First-principles data

formula & symmetry & case & functional & remark & defect formation energy [eV] \\
\hline
ordered Si$_{0.5}$Ge$_{0.5}$ & Amm2 & neutral V$_{Ge}$ defect (next to 1 Ge and 3 Si), under +1.5% of biaxial strain in the (10-10) plane, 32-atom cell, Ge-rich & GGA-PBEsol & doubtful: the cell, or its vacuum, may be too small for this result & 2.75 \\
Ca$_2$Pt$_4$CuGe$_3$ & P$\bar{4}$m2 & neutral Cu$_{Ge}$ defect (4-fold site), 30-atom cell, from the pure elements & HSE06 hybrid DFT & doubtful: it includes the strain energy of another functional's geometry & 0.92 \\
Sn3Ge5Se3Te5 & Pm & neutral Sn interstitial, 32-atom cell, from the pure elements & r2SCAN meta-GGA & doubtful: it includes the strain energy of another functional's geometry & 1.63 \\
Cs$_2$Pt$_2$NiSe$_4$ & Fmmm & neutral Cu$_{i}$ defect, 36-atom cell, from the pure elements & HSE06 hybrid DFT & doubtful: it includes the strain energy of another functional's geometry & 2.21 \\
CdSnO2 & P1 & neutral Sn vacancy (site 1 of 3), 24-atom cell, from the pure elements & r²SCAN+D3(BJ) & - & 6.02 \\
ordered In$_{1.5}$Ga$_{1.5}$S$_4$ & Imm2 & neutral V$_{In}$ defect (6-fold site), 28-atom cell, from the pure elements & DFT-LDA & - & 0.68 \\
Mg$_2$Rh$_4$SnGe & P4/mmm & neutral C$_{i}$ defect, 32-atom cell, from the pure elements & r²SCAN+SOC & - & 3.25 \\
Y$_4$GaTeSe$_2$ & P2/m & neutral Ga$_{Te}$ defect, 32-atom cell, from the pure elements & GGA-PBEsol & - & 1.79 \\
Ag$_7$Al & C2/m & neutral Al$_{Ag}$ defect (next to 12 Ag), 32-atom cell, Ag-rich & r2SCAN meta-GGA & doubtful & -0.14 \\
Mo$_3$SnS$_5$Se$_3$ & P3m1 & neutral Se$_{Mo}$ defect (next to 6 S), 36-atom cell, from the pure elements & rVV10 & - & 4.46 \\
Y$_3$Pt$_2$Zn$_9$ & C2/m & neutral V$_{Y}$ defect (next to 2 Pt and 14 Zn), 28-atom cell, from the pure elements & vdW-DF & doubtful: it includes the strain energy of another functional's geometry & 3.06 \\
HfTiSe3Te & P21/m & neutral Te-on-Hf antisite, 24-atom cell, from the pure elements & HSE06+D3(BJ) & doubtful: it includes the strain energy of another functional's geometry & 4.49 \\
Cu$_7$BiO$_{12}$ & Im$\bar{3}$ & neutral V$_{O}$ defect, 40-atom cell, from the pure elements & DFT-LDA & doubtful: it includes the strain energy of another functional's geometry & 1.36 \\
Ti$_3$TaNb$_2$Ru$_6$ & P$\bar{3}$m1 & neutral V$_{Ru}$ defect (next to 4 Nb and 4 Ti), 36-atom cell, from the pure elements & BLYP & doubtful: it includes the strain energy of another functional's geometry & 0.46 \\
ZrNi$_{12}$ & I4/mmm & neutral Zr$_{Ni}$ defect (10-fold site), 26-atom cell, Zr-rich & MACE-MPA-0 (machine-learned potential) & - & 0.33 \\
Pd$_3$S$_4$ & Fd$\bar{3}$m & neutral S$_{Pd}$ defect (6-fold site), 56-atom cell, S-rich & r2SCAN meta-GGA & - & 1.77 \\
SrNiSn$_2$Ge & I4mm & neutral V$_{Ge}$ defect, 25-atom cell, from the pure elements & HSE06 hybrid DFT & doubtful: it includes the strain energy of another functional's geometry & 1.11 \\
titanium orthosilicate & F$\bar{4}$3m & neutral H$_{i}$ defect, 24-atom cell, from the pure elements & r2SCAN meta-GGA & - & 2.23 \\
Mg$_2$Zn$_2$S$_3$Te & P3m1 & neutral F$_{i}$ defect, 32-atom cell, from the pure elements & SevenNet-l3i5 (machine-learned potential) & - & -3.69 \\
Pb$_3$Sn$_3$SeTe$_5$ & P2/m & neutral V$_{Sn}$ defect (next to 1 Se and 5 Te), 24-atom cell, from the pure elements & DFT-LDA & - & 0.92 \\
TiNb2WAl12 & Cmm2 & neutral W-on-Nb antisite (site 2 of 2), 48-atom cell, from the pure elements & optB88-vdW & doubtful: it includes the strain energy of another functional's geometry & 1.08 \\
Ti2NAs & P63/mmc & neutral As vacancy, 32-atom cell, from the pure elements & optPBE-vdW & doubtful: it includes the strain energy of another functional's geometry & 2.19 \\
KCu$_4$S$_3$ & P4/mmm & neutral S$_{i}$ defect, 32-atom cell, from the pure elements & r²SCAN+D3(BJ) & doubtful: it includes the strain energy of another functional's geometry & 1.53 \\
Mg$_2$Pt$_3$Si & R$\bar{3}$m & neutral Mg$_{Si}$ defect, 24-atom cell, from the pure elements & rSCAN & doubtful: it includes the strain energy of another functional's geometry & 0.51 \\